Formula; Case; Method; Remark; Result
a bilayer of GaSe-type Ga2SSe (S-Ga-Ga-Se from the bottom) on GaSe-type Ga2SSe (Se-Ga-Ga-S from the bottom) in AbbA CbbC stacking; sites lettered from the bottom, anions in capitals; rev-vdW-DF2; not checked against measurements; "VB edge position relative to E_vac on the upper side -5.754 eV; vacuum-aligned CBM (top-side vacuum reference) -4.125 eV"
AbC–BccB-stacked parallel van der Waals heterobilayer of GaSe-type AlSe on SnS2; stacking sequence read from the bottom up, capital letters denote anions, lattice-matched by strain; rev-vdW-DF2; not checked against measurements; "VB edge position relative to E_vac on the upper side -6.010 eV; vacuum-aligned CBM (top-side vacuum reference) -5.395 eV"
bilayer of GaSe-type Ga2SSe (S-Ga-Ga-Se from the bottom) on SnS2 in AbC AbbA stacking; stacking sequence read from the bottom up, capital letters denote anions, lattice-matched by strain; rev-vdW-DF2 with spin-orbit coupling; not checked against measurements; "highest valence-band energy minus the top-side vacuum energy, at 0.21 of the way from the Γ point to the K point -5.955 eV; contribution of layer 1 from the bottom to the valence band maximum 12 %; contribution of layer 2 from the bottom to the valence band maximum 88 %; vacuum-aligned CBM at M (top-side vacuum reference) -5.141 eV; fraction of the CBM state localized on layer 1 from the bottom 96 %; fraction of the CBM state localized on layer 2 from the bottom 4 %"
4-layer stack of MoSi2N4 in AbBcBbA CaAbAaC AbBcBbA BcCaCcB stacking; stacking written from the bottom layer up, anion sites capitalized; rev-vdW-DF2; not checked against measurements; "VB edge position relative to E_vac on the upper side -5.271 eV; vacuum-aligned CBM (top-side vacuum reference) -3.831 eV"
bilayer of GaSe-type In2SeTe (Se-In-In-Te from the bottom) in AbbA BaaB stacking; stacking written from the bottom layer up, anion sites capitalized; rev-vdW-DF2; not checked against measurements; "VB edge position relative to E_vac on the upper side -5.299 eV; vacuum-aligned CBM (top-side vacuum reference) -4.557 eV"
a bilayer of WSiGeN4 (N-Si-N-W-N-Ge-N from the bottom) on WSiGeN4 (N-Ge-N-W-N-Si-N from the bottom) in AbBcBbA BaAcAaB stacking; sites lettered from the bottom, anions in capitals; optB86b-vdW; not checked against measurements; "VB edge position relative to E_vac on the upper side -5.631 eV; vacuum-aligned CBM (top-side vacuum reference) -3.995 eV"
4-layer stack of WSi2N4 in AbBcBbA BcCaCcB CaAbAaC BcCaCcB stacking; stacking written from the bottom layer up, anion sites capitalized; rev-vdW-DF2 with spin-orbit coupling; not checked against measurements; "absolute Γ-point VBM position (referenced to the vacuum above) -5.220 eV; contribution of layer 1 from the bottom to the valence band maximum 90 %; contribution of layer 2 from the bottom to the valence band maximum 10 %; contribution of layer 3 from the bottom to the valence band maximum 0.00 %; contribution of layer 4 from the bottom to the valence band maximum 0.00 %; E_CBM at K w.r.t. the vacuum above the top surface -3.459 eV"
AbC AcB-stacked PtSSe on SnS2, with PtSSe ordered S-Pt-Se from the bottom; stacking sequence read from the bottom up, capital letters denote anions, lattice-matched by strain; DFT-LDA; not checked against measurements; "VB edge position relative to E_vac on the upper side -5.506 eV; vacuum-aligned CBM (top-side vacuum reference) -4.681 eV"